Zr5TaSi4 [P4/m, #83] was studied in DFT (r2SCAN), where its magnetization M equals 0.00 Bohr magnetons per atom.